First-principles data

[DFT (PBE)] tetragonal Pt4AgLiIn2 (space group P4/mmm, No. 123): formation enthalpy = -0.41 eV/atom
[PBE+D3] orthorhombic zinc silicon nitride: mh* (harmonic average over directions) = 1.181 m0